amorphous InGaZnO$_{4}$ quenched at 270 K/ps, In atom (neighbours O at 2.12, 2.21, 2.22, 2.23, 2.24 and 2.28 Å; nearest metal Ga at 2.92 Å; 3.62 Å from the defect) at interstitial H (charge 0; as H on metal; nearest metals Zn at 1.7 Å, In at 2.1 Å, Ga at 2.7 Å, Zn at 2.8 Å and Ga at 3.0 Å) by LAK on r²SCAN geometries (remark: a learned potential made the glass; the structure isn't a minimum in HSE06; the isotropic part lacks core polarization; this form is never the stable one in HSE06) -> isotropic ¹¹⁵In HFCC -38.0 MHz, smallest-magnitude principal value of the ¹¹⁵In hyperfine tensor -37.2 MHz, second-strongest principal hyperfine coupling to the indium-115 nucleus -37.9 MHz, principal hyperfine parameter A$_{ii}$ of ¹¹⁵In (largest in magnitude) -38.9 MHz
α-cristobalite SiO$_{2}$(101) slab with a surface concentration of 4.9 F atoms per nm², reaction Si* + F* + iPrOH(g) → Si(OiPr)* + HF(g) at a top Si atom (originally bonded to 3 O and 1 F), 1.63 nm² cell by r²SCAN+rVV10 (remark: not checked against measurements) -> reaction energy of the ligand uptake step 0.19 eV